Q: What does r2SCAN+rVV10 give for W2MoSe3S3 in Cmc21?
A: The magnetic moment is 0.0 μB per atom.

Task: estimate the r²SCAN result for CsHf6Si10Te2 in P-4m2.
Answer: magnetic moment 0.0 μB per atom

Task: estimate the r²SCAN result for Cs4Rb2MgV2PoO8 in P-3m1.
Answer: magnetic moment 0.0 μB per atom

Task: estimate the r2SCAN+D4 result for AgBiI4 in P2/c.
Answer: magnetic moment 0.0 μB per atom

Q: What does HSE06+D3 give for Ca2Cd2As2Te in R-3m?
A: The magnetic moment is 0.0 μB per atom.

Q: What does r²SCAN give for Ge4Te3Se in P3m1?
A: The magnetic moment is 0.0 μB per atom.

Task: estimate the r2SCAN+rVV10 result for K5As4 in I41/a (remark: the magnetic order is undecided).
Answer: magnetic moment 0.1 μB per atom

Task: estimate the GGA-PBEsol result for LuAuAl2 in P4/mmm.
Answer: magnetic moment 0.0 μB per atom

Task: estimate the r²SCAN result for HgZn4Te5 in I-4.
Answer: magnetic moment 0.0 μB per atom

Task: estimate the r²SCAN result for RbTaCO in P4/nmm.
Answer: magnetic moment 0.0 μB per atom

Q: What does r2SCANh give for BaZrN2 in P4/nmm?
A: The magnetic moment is 0.0 μB per atom.

Q: What does HSEsol give for K7Ba8Nb8(SH)S31 in P1?
A: The magnetic moment is 0.0 μB per atom.

Task: estimate the r²SCAN result for B2O3 in Ia-3.
Answer: magnetic moment 0.0 μB per atom

Task: estimate the r2SCAN+rVV10 result for LiAl5Sb4Te2 in Cm.
Answer: magnetic moment 0.0 μB per atom

Task: estimate the r2SCAN+rVV10 result for RbBa3Si4 in Pmmn.
Answer: magnetic moment 0.0 μB per atom

Task: estimate the HSE result for iridium(III) sulfate in Ia-3d.
Answer: magnetic moment 0.0 μB per atom